Simulation summary

According to HSE06 ΔSCF on r²SCAN+rVV10 geometries, a surface Hf atom (bonded to 6 O and H; 0.9 Å below the adsorbate-free surface's top heavy atom; one of 2 alike) beside intact adsorbed trisilylamine on bare, unpassivated (-111) surface of the monoclinic polymorph of HfO2 (adsorbed at a surface density of 0.76 × 10¹⁴ per cm²) (remark: its lab check passed, but had no case like this; its calibration, in a metal, may not carry over; at best metastable, as a reacted form is lower; less sure for a transition metal in a compound) has a core-level Hf 4f7/2 binding energy (from the vacuum level of the adsorbate-free surface, calibrated to one measured line) of 21.62 eV.